Simulation summary

| Compound | Space group | Case | Theory | Remark | Formation enthalpy [eV per atom] |
|---|---|---|---|---|---|
| LaMn<sub>2</sub>Si<sub>2</sub> | I4/mmm | - | DFT-PBEsol | - | -0.6 |
| Tb<sub>2</sub>Mn<sub>12</sub>Si<sub>7</sub> | P-6 | - | DFT-PBE | - | -0.4 |
| Ag<sub>2</sub>MgZnH<sub>6</sub> | Fm-3m | - | DFT-PBEsol | - | 0.4 |
| Cd<sub>6</sub>STe<sub>5</sub> | P-4m2 | - | DFT (LDA) | doubtful: it includes the strain energy of another functional's geometry | -0.4 |
| Ge<sub>4</sub>Si | C2/m | - | DFT (LDA) | - | 0.0 |
| PtCu5Al6 | Pmmm | - | r²SCAN+SOC | doubtful: it includes the strain energy of another functional's geometry | -0.3 |
| TiCrC | R3m | - | DFT-PBE | - | -0.4 |
| α-cesium tin triiodide | Pm-3m | - | DFT-r2SCAN | - | -1.2 |
| CrOsO<sub>6</sub> | P4/mbm | - | r²SCAN+rVV10 | doubtful: it includes the strain energy of another functional's geometry | -1.2 |
| Pb2PtMoH12 | C2/m | - | DFT-PBE | - | 0.3 |
| CsAuCuCl<sub>3</sub> | Ama2 | - | PBE+D4 | - | -0.9 |
| CdZnSe<sub>2</sub> | R3m | - | WC | - | -0.6 |
| Y<sub>2</sub>GeSiO<sub>7</sub> | C2/m | C2/m order with 100% unlike pairs | DFT-PBE | doubtful: it includes the strain energy of another functional's geometry | -2.9 |
| Zr<sub>2</sub>Se<sub>3</sub>Te | P-3m1 | - | DFT-r2SCAN | doubtful: it includes the strain energy of another functional's geometry | -1.4 |
| Hf<sub>3</sub>GeO<sub>8</sub> | P-43m | - | DFT (LDA) | - | -3.4 |
| Y<sub>2</sub>CoO<sub>4</sub> | Cmce | - | PBE+U | - | -3.1 |
| WMoS<sub>2</sub>Te<sub>2</sub> | P-6m2 | - | DFT (LDA) | - | -0.5 |
| Ti2NbCN2 | P3m1 | - | DFT-PBE | doubtful: it includes the strain energy of another functional's geometry | -1.4 |
| Li<sub>5</sub>Cl<sub>4</sub>Br | R-3m | - | DFT-PBE | - | -1.8 |
| Cu<sub>2</sub>CoNi<sub>9</sub>O<sub>16</sub> | P-4m2 | - | PBE+U | - | -1.1 |
| MoHfP2 | P-3m1 | - | DFT-PBE | - | -0.9 |
| Pb2ZrTiO6 | Pmm2 | - | DFT (LDA) | - | -2.7 |
| Nb<sub>3</sub>CP<sub>2</sub> | P-3m1 | - | DFT-PBE | doubtful: it includes the strain energy of another functional's geometry | -0.6 |
| Ga<sub>2</sub>Al<sub>3</sub>NAs<sub>4</sub> | I-4m2 | - | DFT-PBEsol | - | -0.4 |